## W [Pm-3n], manganese diffusing by the vacancy mechanism, substitutional on the W site, paired with V_W
optB86b-vdW on r2SCAN geometries results
μ(Mn) in the lowest-energy state: 0.76 μ_B

## α-quartz SiO2 [P3221], As on Si's site next to a vacancy of Si, in its lowest form at each charge
HSE06 results
remark: depends on the cell's size; not checked against measurements
relaxation volume ΔV_rel of the 0 charge state: -18.1 Å³

## Al6Re [Cmcm], stoichiometric crystal
PBEsol + transition-state theory with r2SCAN vibrations results
remark: the same calculation in r2SCAN missed its lab check on diffusion in compounds; a lower path may exist
-d ln D/d(1/kBT) at 300 °C, D being the net-transport (not tracer) diffusivity of Re along b: 3.95 eV
log₁₀ of the b-axis Re diffusivity for net mass transport (not the tracer diffusivity) in cm²/s at 100 °C: -51.9
log₁₀ of the b-axis Re diffusivity for net mass transport (not the tracer diffusivity) in cm²/s at 300 °C: -33.3
log₁₀ of the b-axis Re diffusivity for net mass transport (not the tracer diffusivity) in cm²/s at 400 °C: -28.2

## clean (0001) surface of cobalt, surface Co atom (bonded to 9 Co, and to C of the adsorbate; 0.4 Å above the adsorbate-free surface's top heavy atom) beside intact adsorbed 1,3-dimethylimidazol-2-ylidene, surface coverage 1.19 nm⁻²
r2SCAN+rVV10 results
d_min(Co–Co): 2.48 angstrom
max. Co-Co bond distance: 2.64 angstrom
length of the Co-C bond to the adsorbed species: 1.96 angstrom